compound  symmetry  case  method  ΔE_sub [eV]
MgZn3O4  P3m1  Cl substituting for O (site 4 of 4), 1 in 16  PBEsol  2.6
Ru-Co-Cu-Al compound Ru₂CoCuAl₈  #123  Pd replacing Ru (Pd(Ru)) (next to 8 Al and 2 Co), 1/8 substitution  PBE  0.4
SiCO₄  #4  Al replacing C (Al(C)), 1/4 substitution  PET-OMat-S+D3(BJ) (machine-learned potential)  -4.6
germanium diselenide  #122  Cl replacing Se (Cl(Se)), 1/16 substitution  MACE-MPA-0 (machine-learned potential)  -0.5